Task: estimate the LDA result for a neutral O vacancy in Li6ZnO4 (P4_2/nmc) (44 atoms per supercell, pure elements as reference) (remark: doubtful: it includes the strain energy of another functional's geometry).
Answer: defect formation energy 6.25 eV

Task: estimate the r2SCAN result for a neutral Fe-on-Pt antisite in PtCoFe6 (R-3m) (32-atom cell, from the pure elements) (remark: doubtful: it includes the strain energy of another functional's geometry).
Answer: defect formation energy 0.37 eV

Q: What does SevenNet-0 (machine-learned potential) give for a neutral P vacancy (4-fold site) in InBP2 (R3m) (28 atoms per supercell, pure elements as reference)?
A: The defect formation energy is -1.43 eV.

Task: estimate the PBE result for a neutral B vacancy in GaBP2 (R3m) (+1.6% biaxial strain in the (0001) plane (cubic {111}), 28-atom supercell, referenced to the pure elements).
Answer: defect formation energy 1.79 eV

Task: estimate the SevenNet-0 (machine-learned potential) result for a neutral La-on-Al antisite in LaAlO3 (I4/mcm) (40-atom cell, from the pure elements).
Answer: defect formation energy 4.61 eV

Task: estimate the PET-OMat-S (machine-learned potential) result for a neutral C interstitial in HfNi5 (F-43m) (24-atom cell, Ni-rich).
Answer: defect formation energy 1.10 eV

Q: What does PET-MAD-S 1.6 (machine-learned potential) give for neutral N on the C site in Nb3CN2 (Amm2) (30 atoms per supercell, pure elements as reference)?
A: The defect formation energy is -1.95 eV.

Q: What does PBE give for neutral Se on the Ru site in RuSeTe (Pmn2_1) (24 atoms per supercell, pure elements as reference)?
A: The defect formation energy is 3.07 eV.

Task: estimate the MACE-MPA-0 (machine-learned potential) result for a neutral Cu vacancy (site 2 of 2) in Cu2AlGaS4 (I-4) (32-atom cell, from the pure elements).
Answer: defect formation energy 0.50 eV

Q: What does PBEsol give for a neutral Sr vacancy (next to 6 Te) in Sr3SeTe2 (P-6m2) (24-atom cell, from the pure elements) (remark: doubtful)?
A: The defect formation energy is 5.51 eV.

Q: What does r²SCAN+rVV10 give for a neutral N self-interstitial in ordered Hf0.6Zr0.4N (C2/m) (30 atoms per supercell, pure elements as reference) (remark: doubtful: it includes the strain energy of another functional's geometry)?
A: The defect formation energy is 2.29 eV.

Task: estimate the PBEsol result for a neutral O vacancy in α-LiAlO2 (R-3m) (28-atom cell, from the pure elements).
Answer: defect formation energy 6.92 eV